DFT results

crystal	theory	remark	clamped-ion inverse interface capacitance [m²/F]	ΔEOT in the optical (ion-clamped) limit [Å]
monoclinic Al₂O₃ (100)/cubic VN (100) stack	r2SCAN+rVV10	an idealized interface; this method failed its lab check	1.5	0.5
P4/nmm LaOBr(001) on Fm-3m CoSi2(110)	r2SCAN+rVV10	an idealized interface; this method failed its lab check	5.8	2.0
Fm-3m HfO2(111) on monolayer HfS2	r2SCAN+rVV10	an idealized interface; this method failed its lab check	6.8	2.3
HfO₂ (011) [Pbca]/1L WSe₂ stack	r2SCAN+rVV10	an idealized interface; this method failed its lab check	8.5	2.9
orthorhombic YF₃ (010)/tetragonal WSi₂ (101) stack	r2SCAN+rVV10	an idealized interface; this method failed its lab check	8.0	2.8
tetragonal TeO₂ (101)/cubic ZrN (100) stack	r2SCAN+rVV10	an idealized interface; this method failed its lab check	1.1	0.4
cubic BaZrO₃ (110)/cubic NiAl (110) stack	r2SCAN+rVV10	an idealized interface; this method failed its lab check	0.2	0.1
orthorhombic ScAlN₂ (110)/α-W (110) stack	r2SCAN+rVV10	an idealized interface; this method failed its lab check	-1.6	-0.6
rhombohedral LaAlO₃ (011̄2)/cubic Ir (100) stack	r2SCAN+rVV10	an idealized interface; this method failed its lab check	2.6	0.9
Pnma LaScO3(100) on Fm-3m Al(110)	r2SCAN+rVV10	an idealized interface; this method failed its lab check	0.3	0.1
TiO₂ (101) [I4₁/amd]/rutile-type RuO₂ (100) stack	r2SCAN+rVV10	an idealized interface; this method failed its lab check	1.4	0.5
orthorhombic YAlO₃ (001)/cubic Ir (110) stack	r2SCAN+rVV10	an idealized interface; this method failed its lab check	-0.5	-0.2